Compound; Symmetry; Case; Theory; Remark; Result
zinc-blende GaAs; F-43m; Be on Ga's site next to Sn on Ga's site, charge 0; DFT-r2SCAN; -; "Bader charge of As (one atom 1.4 Å from the defect's centre) -0.86 e; Bader charge of As (mean over 2 atoms 3.0 Å from the defect's centre) -0.91 e; Bader charge of As (mean over 2 atoms 3.3 Å from the defect's centre) -0.67 e; Bader charge of As (one atom 4.1 Å from the defect's centre) -0.91 e; Bader charge of Ga (mean over 2 atoms 4.4 Å from the defect's centre) 0.66 e; Bader charge of As (one atom 4.4 Å from the defect's centre) -0.67 e"
CH3I adsorbed on Mo/Si-terminated tetragonal MoSi2(110); -; -; r2SCAN+rVV10//rev-vdW-DF2; the same calculation in rev-vdW-DF2 missed its lab check; "adsorption energy (negative if bound) -1.07 eV; formation energy (against CH4(g), HI(g) and H2(g)) -0.34 eV"
α-cristobalite SiO2(101) surface with 4.9 single silanol groups per nm²; -; "band of the O-H stretch of weakly hydrogen-bonded OH bonded to Si (the higher in wavenumber of 2 such; one mode per cell) at the reacting site before the step Ga-O-H* + HfCl4 → Ga-O-HfCl3* + HCl (earlier: GaMe3 binds at O-H and loses Me as CH4, then H2O replaces the grafted group's Me with OH, releasing CH4 (twice)), 1.6 nm² cell"; DFT-PBEsol; "such values missed their lab check in r2SCAN+rVV10; another conformer than in r2SCAN+rVV10"; harmonic wavenumber 3603 cm-1
reaction Ni(EtCp)2(g) + 5/3 (CH3)2NNH2(g) → Ni(s) + 7 C2H4(g) + 10/3 HCN(g); -; -; optB88-vdW//rev-vdW-DF2; this method missed its lab check, putting depositions too far uphill; "electronic reaction energy 5.85 eV; reaction free energy with each gas at 1 bar (200 °C) -0.89 eV; reaction free energy with each gas at 1 bar (300 °C) -2.13 eV; reaction free energy with each gas at 1 bar (400 °C) -3.36 eV"